{"formula": "Ru2Ir3Co2", "sg": "C2/m", "case": "(100) surface, 4.3 Å film", "xc": "DFT (PBEsol)", "net magnetic moment [μB per atom]": 0.56}
{"formula": "(001) Au₃Ag₄ surface", "sg": "#12", "case": "12.5 Å film", "xc": "hybrid DFT (HSE06)", "remark": "doubtful: it includes the strain energy of another functional's geometry", "surface energy [J/m²]": 0.78}
{"formula": "ZrSnS₃Se", "sg": "#8", "case": "neutral missing zirconium atom, 36-atom cell, from the pure elements", "xc": "r²SCAN+D3(BJ)-ATM", "remark": "doubtful: it includes the strain energy of another functional's geometry", "formation energy [eV]": 7.30}
{"formula": "Mg2ScZn", "sg": "F-43m", "case": "neutral Mg vacancy (next to 4 Mg and 4 Sc), 32-atom cell, from the pure elements", "xc": "r²SCAN+D3(BJ)", "formation energy [eV]": -0.03}
{"formula": "LaYAgZn", "sg": "#99", "xc": "HSE03", "density of states within about 0.4 eV of the Fermi level [states/eV per atom]": 0.789}
{"formula": "Cd2ZnSeTe2", "sg": "Cm", "case": "Br substituting for Se, 1 in 6", "xc": "DFT (r2SCAN)", "lattice constant a [Å]": 7.671, "lattice constant b [Å]": 13.55, "lattice constant c [Å]": 7.178, "mean distance from the doped site to its 4 nearest neighbours [Å]": 2.807, "change in volume per atom [%]": 1.569}
{"formula": "(010) CoCu₅Al₄ surface", "sg": "#12", "case": "4.0 Å film", "xc": "DFT (r2SCAN)", "net magnetic moment [μB per atom]": 0.16}
{"formula": "(010) Ta₃O₇F surface", "sg": "#65", "case": "10.7 Å film", "xc": "r²SCAN+D3(BJ)", "calculated band gap [eV]": 2.81}
{"formula": "(101̄0) Sc₆WSb₂ surface", "sg": "#189", "case": "19.6 Å film", "xc": "hybrid DFT (HSE06)", "calculated band gap [eV]": 0.00}
{"formula": "CsK3Cu2P2", "sg": "Pm", "case": "neutral K vacancy (next to 2 Cs, 4 Cu, 5 K and 4 P), 32-atom cell, from the pure elements", "xc": "r²SCAN+D4", "remark": "doubtful: it includes the strain energy of another functional's geometry", "formation energy [eV]": 0.88}
{"formula": "LaGa₂", "sg": "#227", "case": "gallium-site lead, 25% Pb", "xc": "DFT (r2SCAN)", "lattice constant a [Å]": 8.509, "mean distance from the doped site to its 6 nearest neighbours [Å]": 3.210, "change in volume per atom [%]": 15.44}
{"formula": "SrIrNiZn", "sg": "#160", "xc": "SevenNet-0 (machine-learned potential)", "lowest optical phonon at the zone centre (negative if imaginary) [cm⁻¹]": 72.69}